{"formula": "Mg5ZnO6", "sg": "C2/m", "case": "(100) surface, 12.7 Å film", "xc": "vdW-DF2", "calculated direct gap E_g,dir [eV]": 3.732}
{"formula": "tetragonal GeSiO₄(100) surface", "sg": "P4̄2₁m", "case": "8.6 Å thick film", "xc": "r²SCAN", "calculated direct gap E_g,dir [eV]": 3.675}
{"formula": "rhombohedral InBiSe₂Te", "sg": "R3m", "case": "ultrathin sheet, thickness of 2 layers", "xc": "HSE06", "calculated direct gap E_g,dir [eV]": 0.815}
{"formula": "monoclinic calcium cadmium bromide (CaCdBr₄)", "sg": "P2/m", "case": "ultrathin sheet, thickness of 2 layers", "xc": "HSE06@PBE", "calculated direct gap E_g,dir [eV]": 4.427}
{"formula": "monoclinic KSbO₂", "sg": "C2/c", "xc": "LAK", "calculated direct gap E_g,dir [eV]": 2.336}
{"formula": "rhombohedral InSbSTe₂", "sg": "R3m", "xc": "HSEsol", "calculated direct gap E_g,dir [eV]": 0.553}
{"formula": "orthorhombic perovskite TiCaO₃(001) surface", "case": "8.0 Å thick film", "xc": "PBE", "calculated direct gap E_g,dir [eV]": 2.229, "measured": "bulk TiCaO3 (orthorhombic perovskite, Pnma): smallest direct gap = 3.5 eV (Gamma-Gamma, approximate)"}
{"formula": "MgCdHgTe3", "sg": "Imm2", "xc": "r²SCAN", "calculated direct gap E_g,dir [eV]": 1.009}